Calculated properties

CuGaOSe [P21/c] / DD-r²SCANH with spin-orbit coupling / computed band gap 1.5 eV
In15IrSe16S8 [Cm] / r²SCANh / computed band gap 1.6 eV
MnAsSe3 [C2/m] / r²SCAN+rVV10 / computed band gap 0.8 eV
Hf6FePb2 [P-62m] / r²SCAN / computed band gap 0.0 eV
MgMo2O7 (magnesium dimolybdate) [P21/c], start: r²SCAN / GW (G₀W₀@r²SCAN) / computed band gap 6.4 eV
Cu3POSe3 [Cm] / HSE06 / computed band gap 1.3 eV
LiCaBr3 [P21/m] / G0W0 with spin-orbit coupling / computed band gap 7.4 eV
β-white elemental phosphorus / DD-r²SCANH / computed band gap 4.4 eV [experiment: band gap = 1.9 eV (fibrous red phosphorus)]
Ba3SnO [Imma] / HSE06 / computed band gap 0.0 eV
ordered Mg0.5Zn0.5Au [Fm-3m], spin polarisation off / r²SCAN / computed band gap 0.0 eV
CdNb2O6 [Pbcn] / HSE06 / computed band gap 5.2 eV
calcite-type gallium orthoborate [R-3c], spin polarisation off / HSE06 / computed band gap 6.2 eV
Ca8Y7Bi8GaSe32 [Cm] / HSEsol / computed band gap 1.6 eV
Hf3Se2 [I4/mmm] / r²SCAN+rVV10 / computed band gap 0.0 eV
LaBi3Ni4O12 [P1] / r²SCANh / computed band gap 1.6 eV
Sc2NiSi [P21/m] / r²SCAN / computed band gap 0.0 eV
freieslebenite (AgPbSbS3) / HSE06 / computed band gap 1.9 eV [experiment: band gap = 1.5 eV (freieslebenite)]
MgTiN2 [R-3m] / HSE06 / computed band gap 1.3 eV
Hg2SiO4 [Fddd] / DD-r²SCANH with spin-orbit coupling / computed band gap 3.9 eV
ordered Cd0.125Zn0.875PSeS2 [C2] / G0W0 with spin-orbit coupling / computed band gap 3.0 eV
PtGe15Te8Se8 [P1] / r²SCANh / computed band gap 0.6 eV
Th3RuTe2 [C2/m] / HSE06 / computed band gap 0.0 eV
ordered Cd0.5Zn0.5SnAs2 [I-4] / HSE06 / computed band gap 0.5 eV
NiSi3P4 [I-42m] / HSE06 / computed band gap 0.9 eV